the gas-phase dissociative electron attachment e⁻ + WSF3 → WF3 + S⁻; r2SCAN-D4//ωB97X-D3(BJ) (remark: not checked against measurements; a ground state's spin is unsure); thermochemical threshold energy at 0 K 3.14 eV
melt-quenched amorphous InGaZnO4 (quench rate 270 K/ps), O atom (bonded to 1 In, 1 Ga and 1 Zn at 1.82 to 2.11 Å), melt-quench model no. 5, without defects; LAK on r2SCAN geometries (remark: such values missed their lab check; a learned potential made the glass); quadrupole coupling C_Q of ¹⁷O 4.50 MHz
amorphous Si2N2O surface model with NH2, OH and NH groups at respective areal densities of 1.7, 3.4 and 3.4 nm⁻², reaction N-H* + Ru(EtCp)2 → N-Ru(EtCp)* + EtCpH (Ru(EtCp)2 = bis(ethylcyclopentadienyl)ruthenium), 1.18 nm² of surface per supercell; rev-vdW-DF2//r2SCAN+rVV10 (remark: r2SCAN+rVV10 missed its lab check on barriers; its edge-sharing tetrahedra may be unusually reactive; one patch of a glass that a learned potential made; the slab has a lower form); activation barrier (from the adsorbed state) 2.16 eV; transition-state energy (relative to the separated reactants) 1.32 eV
clean (-111) face of HfO2 in the monoclinic phase, S atom (in SH; bonded to H, and to Hf of the surface) of reacted H2S (split into SH (on Hf) and H (on O)), surface coverage 0.76 nm⁻²; PBEsol ΔSCF on r2SCAN+rVV10 geometries (remark: its lab check passed, but had no case like this; other products may be lower); core-level S 2p3/2 binding energy (from the vacuum level of the adsorbate-free surface, calibrated to one measured line) 166.85 eV